* non-crystalline InGaZnO₄, Ga atom (bonded to 5 O at 1.89 to 1.99 Å), non-defective cell, melt-quench realization 7: LAK on r2SCAN geometries (remark: such values missed their lab check; a learned potential made the glass) C_Q(⁷¹Ga) -14.7 MHz